1. SrLaAgIn, (110) film, about 8 Å thick, with Al for the outermost In: DFT-PBEsol work function Φ 3.11 eV
2. CaPb2Te3, (010) film, ~10 Å thick, outermost Ca replaced by Ba: hybrid DFT (HSE06) theoretical band-gap energy 1.50 eV
3. TiAlPt10P2 in No. 139: MACE-MPA-0 (machine-learned potential) formation energy -0.65 eV/atom
4. (001) Nb4Au surface in No. 12, 21.7 Å slab: HSEsol theoretical band-gap energy 0.00 eV
5. (110) WRu2Si surface in No. 123, 4.0 Å slab: DFT-PBEsol surface energy γ 2.90 J/m^2
6. Cd5HgSe4Te2 in Cm, neutral Se vacancy (site 4 of 4), 36-atom cell, from the pure elements: DFT-PBEsol E_form 2.58 eV
7. Al6PAs2Sb3 in No. 8: MACE-MPA-0 (machine-learned potential) modulus of rigidity (Hill average) 29.72 GPa, VRH Young's modulus 77.20 GPa, frequency of the highest optical mode at Γ in the computed cell 386.5 1/cm, Poisson's ratio from the Hill-averaged bulk and shear moduli 0.299, calculated Vickers hardness (empirical relation) 4.488 GPa, vL (polycrystal) 5.216 km/s
8. Ba2ThAg2Se5 in No. 12: DFT-PBEsol cell volume per atom 27.7 A^3/atom